DD-PBE0 on HSE06 geometries predicts that an iridium-on-gallium substitution in gallium arsenide (charge +1, spin 1/2, about C3v symmetry, nucleus: As with 4 Ga at 2.45 to 2.46 Å, 6.22 Å from the atom with the most spin, mean of 3 alike) (remark: sensitive to the k-mesh) has a spin-up minus spin-down electron count in the atom's Voronoi cell of 0.018 electrons.
RPBE predicts that a regular Si-N bond near the interface of nitrided SiO2 on the polar faces of 4H-SiC (0.3 Å into the amorphous SiO2 from interface 1, the Si face, (0001), of 4H-SiC against nitrided SiO2, total charge 0, reaction: among the atoms of Si-N + HCl, a step that breaks Si-C and Cl-H and forms Si-Cl, Si-C and N-H) (remark: one path at one site in one model; the reactants have a lower arrangement; not checked against measurements) has an energy of the reaction-path starting point relative to the neutral site and HCl at infinite separation of 2.93 eV.